Calculated properties

| Compound | System | Functional | Remark | ⁶⁹Ga Fermi-contact hyperfine constant [MHz] | Smallest-magnitude principal component of the ⁶⁹Ga HFC tensor [MHz] | ⁶⁹Ga hyperfine principal value (intermediate in magnitude) [MHz] | ⁶⁹Ga HFC tensor principal value of greatest magnitude [MHz] |
|---|---|---|---|---|---|---|---|
| a-GaZnO (Ga:Zn = 2:1) | Ga atom (neighbours O at 1.88, 1.89, 1.90, 1.99 and 2.12 Å; nearest metal Ga at 2.88 Å; 6.07 Å from the defect) at an O vacancy holding one H (charge 0; as H on metal; the missing O was bonded to 2 Ga and 2 Zn; nearest metals Zn at 1.9 Å, Ga at 2.0 Å, Zn at 2.4 Å, Ga at 2.4 Å and Zn at 3.4 Å) | LAK on r²SCAN geometries | not checked against measurements; a learned potential made the glass; it may ionize in a larger cell; the isotropic part lacks core polarization; this form is never the stable one in HSE06 | 133 | 130 | 130 | 140 |
| non-crystalline Ga2O3 | Ga atom (neighbours O at 1.85, 1.89, 1.90, 1.91 and 2.12 Å; nearest metal Ga at 2.85 Å; 4.37 Å from the defect) at an O vacancy holding one H (charge 0; as H on metal; the missing O was bonded to 3 Ga; nearest metals Ga at 1.5 Å, Ga at 1.7 Å, Ga at 2.7 Å, Ga at 2.8 Å and Ga at 3.4 Å) | DFT-r2SCAN | not checked against measurements; a learned potential made the glass; this method's Ga and In couplings were 30 to 70% too small in two measured radicals; the isotropic part lacks core polarization; this form is never the stable one in HSE06 | 67.2 | 64.5 | 64.8 | 72.4 |
| amorphous Ga-Zn oxide (Ga:Zn = 1:2) | Ga atom (neighbours O at 1.82, 1.84 and 1.88 Å; nearest metal Zn at 3.02 Å; 1.88 Å from the defect) with the most spin in its sphere at an O vacancy holding one H (charge 0; as H on metal; the missing O was bonded to 1 Ga and 2 Zn; nearest metals Zn at 1.7 Å, Ga at 1.9 Å, Zn at 2.3 Å, Zn at 3.2 Å and Zn at 3.4 Å) | DFT-r2SCAN | not checked against measurements; a learned potential made the glass; it may ionize in a larger cell; this method's Ga and In couplings were 30 to 70% too small in two measured radicals; the isotropic part lacks core polarization; this form is never the stable one in HSE06 | 2005 | 1934 | 1935 | 2145 |
| a-InGaO (In:Ga = 1:5) | Ga atom (neighbours O at 1.82, 1.85, 1.91 and 2.04 Å; nearest metal Ga at 2.98 Å; 4.96 Å from the defect) at an O vacancy holding one H (charge 0; as H on metal; the missing O was bonded to 3 Ga; nearest metals Ga at 1.9 Å, Ga at 1.9 Å, Ga at 2.5 Å, Ga at 3.3 Å and Ga at 3.5 Å) | HSE06 on r²SCAN geometries | not checked against measurements; a learned potential made the glass; this method's Ga and In couplings were 30 to 70% too small in two measured radicals; the isotropic part lacks core polarization; this form is never the stable one in HSE06 | 246 | 222 | 224 | 292 |